{"compound": "orthorhombic CaMnO3", "method": "DFT-LDA", "remark": "not the ground state", "volume [Å³/atom]": 9.9}
{"compound": "Fe3Ni2", "space_group": "P4/mmm, No. 123", "system": "biaxial ε∥ = +2.4%, (001) plane", "method": "EAM (force field)", "remark": "doubtful: it relaxed to a cell whose proportions differ from the given one's by over 8%", "volume [Å³/atom]": 10.7}